First-principles data

| crystal | theory | remark | reaction energy with each species adsorbed separately [eV] |
|---|---|---|---|
| fragmentation CH2CH(a) → CH2(a) + CH(a) on (210)-oriented HfSi with silicon termination (axis convention b < c < a) | optB88-vdW//rev-vdW-DF2 | not checked against measurements | -0.01 |